DFT results

According to RPBE//r2SCAN+rVV10, the reaction HfH3* + F* → Hf vacancy + HfH3F(g) at a top Hf atom (originally bonded to 6 F; already out on the surface, 6.3 Å from its lattice site) on fluorinated (-111) facet of m-HfO2 carrying 18.3 F per square nanometre (rebuilt surface geometry, in-plane cell area 1.31 nm²) (remark: not checked against measurements; includes a rearrangement of the surface; the surface has many rebuilt forms, and lower ones may exist; the surface is metastable, as it has a lower form) has a desorption energy of the etch product of 0.86 eV.